Simulation summary

Task: estimate the optB86b-vdW result for CaAuGa6 intermetallic (#123).
Answer: electronic density of states near the Fermi level (within about 0.2 eV) 0.268 states/eV per atom

Task: estimate the TM result for TiNbWAg (Pmmm).
Answer: electronic density of states near the Fermi level (within about 0.2 eV) 0.896 states/eV per atom and Fermi-surface average of vF 3.515 10⁵ m/s

Q: What does r2SCAN+rVV10 give for HfNiGe (hafnium nickel germanide) (#186)?
A: The electronic density of states near the Fermi level (within about 0.2 eV) is 0.228 states/eV per atom.

Q: What does optPBE-vdW give for TiZnGa intermetallic (#187)?
A: The electronic density of states near the Fermi level (within about 0.2 eV) is 0.464 states/eV per atom, the Fermi-surface average of vF is 3.308 10⁵ m/s, the Drude ħω_p (rms average over x, y and z) is 3.117 eV, the ωp (basal plane) is 1.957 eV, the Drude plasma energy ħω_p along the c axis is 4.636 eV and the directionally averaged resistivity–mean free path product is 19.71 10⁻¹⁶ Ω m².

Task: estimate the MVS result for BaIr2Ru intermetallic (#160) (fixed BaIr2Ni cell).
Answer: electronic density of states near the Fermi level (within about 0.2 eV) 1.169 states/eV per atom and Fermi-surface average of vF 2.567 10⁵ m/s

Task: estimate the SOGGA11 result for V2AgCu intermetallic (#99).
Answer: electronic density of states near the Fermi level (within about 0.2 eV) 1.211 states/eV per atom, Fermi-surface average of vF 2.426 10⁵ m/s, Drude ħω_p (rms average over x, y and z) 4.214 eV, ωp (basal plane) 4.484 eV, Drude plasma energy ħω_p along the c axis 3.614 eV and directionally averaged resistivity–mean free path product 8.268 10⁻¹⁶ Ω m²

Q: What does DFT-PBEsol give for Zr3CN2 (#164) (fixed Ti3CN2 cell)?
A: The electronic density of states near the Fermi level (within about 0.2 eV) is 0.251 states/eV per atom, the Drude ħω_p (rms average over x, y and z) is 8.320 eV, the ωp (basal plane) is 8.260 eV, the Drude plasma energy ħω_p along the c axis is 8.439 eV, the directionally averaged resistivity–mean free path product is 7.387 10⁻¹⁶ Ω m² and the ρλ perpendicular to the c-axis is 7.496 10⁻¹⁶ Ω m².

Task: estimate the r2SCAN+rVV10 result for Mo3Bi intermetallic (#223) (remark: doubtful).
Answer: electronic density of states near the Fermi level (within about 0.2 eV) 0.740 states/eV per atom

Task: estimate the DFT-PBEsol result for RuNi2Ag intermetallic (#166) (fixed CoNi2Ag cell).
Answer: electronic density of states near the Fermi level (within about 0.2 eV) 1.095 states/eV per atom

Task: estimate the WC result for YCu2As2 (P-3m1).
Answer: electronic density of states near the Fermi level (within about 0.2 eV) 0.457 states/eV per atom

Q: What does DFT (LDA) give for TiAu4 (I4/m) (+1.5% uniaxial strain along [100], other dimensions held)?
A: The electronic density of states near the Fermi level (within about 0.2 eV) is 0.693 states/eV per atom.

Task: estimate the DFT-PBEsol result for Au3ZnAl2 (P4/mmm) (on the lattice of Ni3ZnAl2).
Answer: electronic density of states near the Fermi level (within about 0.2 eV) 0.186 states/eV per atom, Drude ħω_p (rms average over x, y and z) 8.190 eV, ωp (basal plane) 8.288 eV, Drude plasma energy ħω_p along the c axis 7.989 eV, directionally averaged resistivity–mean free path product 9.516 10⁻¹⁶ Ω m² and ρλ perpendicular to the c-axis 9.403 10⁻¹⁶ Ω m²

Task: estimate the WC result for YZrSn intermetallic (#129).
Answer: electronic density of states near the Fermi level (within about 0.2 eV) 0.834 states/eV per atom

Task: estimate the DFT-HSE06 result for VTiRh6 intermetallic (#123).
Answer: electronic density of states near the Fermi level (within about 0.2 eV) 0.406 states/eV per atom

Task: estimate the DFT-r2SCAN result for Eu2O2Se (#164) (uniaxial strain ε = -2% along [11-20]).
Answer: electronic density of states near the Fermi level (within about 0.2 eV) 0.862 states/eV per atom, spin polarization ratio near the Fermi energy 92.89 %, maximum local spin moment 6.144 Bohr magnetons, energy relative to the unstrained structure 2.639 meV/atom and longitudinal stress in uniaxial tension (+) or compression (−) -2.253 GPa

Q: What does DFT (LDA) give for MgScSe2 (magnesium scandium selenide) (#166)?
A: The electronic density of states near the Fermi level (within about 0.2 eV) is 0.507 states/eV per atom and the Fermi-surface average of vF is 3.972 10⁵ m/s.

Task: estimate the r2SCAN+SOC result for CaAg3Ga intermetallic (#107) (fixed SrAg3Ga cell).
Answer: electronic density of states near the Fermi level (within about 0.2 eV) 0.420 states/eV per atom

Task: estimate the DFT-PBEsol result for ScCuMnGe2 (scandium copper manganese germanide) (#119) (fixed YCuMnGe2 cell).
Answer: electronic density of states near the Fermi level (within about 0.2 eV) 0.591 states/eV per atom, spin polarization ratio near the Fermi energy -26.37 % and maximum local spin moment 2.787 Bohr magnetons

Q: What does DFT-r2SCAN give for Ca2CuSi (Amm2)?
A: The electronic density of states near the Fermi level (within about 0.2 eV) is 0.482 states/eV per atom, the Fermi-surface average of vF is 4.095 10⁵ m/s, the Drude ħω_p (rms average over x, y and z) is 3.228 eV and the directionally averaged resistivity–mean free path product is 23.03 10⁻¹⁶ Ω m².

Task: estimate the AM05 result for Mg2ScPd3 intermetallic (#123) (uniaxial strain ε = +1.5% along [110]).
Answer: electronic density of states near the Fermi level (within about 0.2 eV) 0.449 states/eV per atom, energy relative to the unstrained structure 1.245 meV/atom and longitudinal stress in uniaxial tension (+) or compression (−) 1.153 GPa

Q: What does rMS-RPBEl give for Ag2Au intermetallic (#71)?
A: The electronic density of states near the Fermi level (within about 0.2 eV) is 0.267 states/eV per atom and the Fermi-surface average of vF is 11.45 10⁵ m/s.

Task: estimate the DFT-PBEsol result for MgCdAg2 intermetallic (#225).
Answer: electronic density of states near the Fermi level (within about 0.2 eV) 0.260 states/eV per atom, Fermi-surface average of vF 13.73 10⁵ m/s, Drude ħω_p (rms average over x, y and z) 8.638 eV and directionally averaged resistivity–mean free path product 9.227 10⁻¹⁶ Ω m²

Task: estimate the DFT-HSE06 result for Zr2PtPdAl2 intermetallic (#187) (fixed Zr2PtPdGa2 cell).
Answer: electronic density of states near the Fermi level (within about 0.2 eV) 0.546 states/eV per atom

Task: estimate the DFT (LDA) result for Sc2RhSn intermetallic (#123).
Answer: electronic density of states near the Fermi level (within about 0.2 eV) 0.549 states/eV per atom and Fermi-surface average of vF 4.024 10⁵ m/s